Simulation summary

interstitial F in a non-crystalline In-Ga-Zn mixed oxide (In:Ga:Zn = 2:2:1 by moles of metal) (site where it relaxes to a fluoride ion in the -1 charge state, d(F–Zn) = 2.00 Å, d(F–In) = 2.23, 2.30 Å, EF = EC, μ_F = ½E(F2)) was studied in HSE06 (relaxed in HSE06) (remark: a learned potential made the glass; not checked against measurements; one site in one model), where its formation energy (charge -1) equals -3.89 eV.
Co(CH3C(O)CC(CH3)O)(acac)2 adsorbed on Co/Si-terminated CoSi2(110) (acac: acetylacetonate) was studied in r²SCAN+rVV10//rev-vdW-DF2 (remark: the same calculation in rev-vdW-DF2 missed its lab check; some starts fell apart, so it may be short-lived), where its formation energy (against Co(s), CH4(g), H2O(g) and H2(g)) equals 14.20 eV.
Within rev-vdW-DF2, Ru(C2H5)Cl3 adsorbed on Al/Ru-terminated RuAl(110) (remark: this method missed its lab check) is found to have a formation energy (against Ru(s), CH4(g), HCl(g) and H2(g)) of -1.82 eV.
fluorine substituting for oxygen in amorphous indium gallium zinc oxide (In:Ga:Zn = 3:2:1) (O site coordinated by one Ga (1.87 Å), two Zn (2.04, 2.09 Å) and one In (2.10 Å) in the pristine host, Fermi level at CBM, relative to ½F2 and ½O2) was studied in HISS (remark: a learned potential made the glass; not checked against measurements; one site in one model; includes a lasting rearrangement of the glass), where its formation energy (charge +1) equals -0.41 eV.
interstitial O near the interface of Al2O3 on 4H-SiC(0001) (0.4 Å into the amorphous Al2O3 from interface 2, the C face, (000-1), of 4H-SiC against Al2O3, bonded to 1 C + 2 Si at charge +2, bonded to 1 Al + 1 C at charge -2, Fermi level at the VBM of 4H-SiC, against O2 molecules) was studied in HSE06 hybrid DFT (remark: one site in one model; includes a wider rearrangement of the stack; involves a charge that breaks a bond of the interface's own; not converged with the cell's size; not checked against measurements), where its formation energy (charge -1) equals -0.49 eV and its formation energy (charge -2) equals 0.00 eV.
Within r²SCAN+rVV10//rev-vdW-DF2, OH on F/Ir(211) at an F precoverage of 12.8 atoms/nm² (slab area 1.09 × 10⁻¹⁴ cm² per cell) (remark: the same calculation in rev-vdW-DF2 missed its lab check on clean surfaces; the layer rearranges into a higher form than its reference, and a lower one may exist) is found to have a formation energy (against H2O(g) and H2(g)) of -0.22 eV and a change in adsorption energy from the clean surface (positive if weaker) of 0.60 eV.
Within r²SCAN+rVV10//rev-vdW-DF2, cyclo[CCCHCHCHCH] adsorbed on Ru/Si-terminated CsCl-type RuSi(110) precovered with 12.3 Si per nm² (0.97 nm² cell) (remark: the same calculation in rev-vdW-DF2 missed its lab check on clean surfaces) is found to have a formation energy (against CH4(g) and H2(g)) of 6.94 eV and a change in adsorption energy from the clean surface (positive if weaker) of -0.99 eV.
a missing In atom near the interface of Al2O3 on In0.5Ga0.5As(001) terminated by cations (0.3 Å into the In0.5Ga0.5As from interface 2, the lower cation-terminated (001) face of In0.5Ga0.5As against Al2O3, at a site bonded to 2 As + 3 O, Fermi level at the VBM of In0.5Ga0.5As, against tetragonal In) was studied in HISS (remark: one site in one model; includes a wider rearrangement of the stack; not converged with the cell's size; a hybrid's energy for a metal is a doubtful reference; not checked against measurements), where its formation energy (charge 0) equals 3.27 eV and its formation energy (charge -1) equals 3.32 eV.